formula, space group, method, computed band gap [eV]
ordered BeS₀.₅Te₀.₅, "I4̄2d, #122", evGW0@r2SCAN, 3.53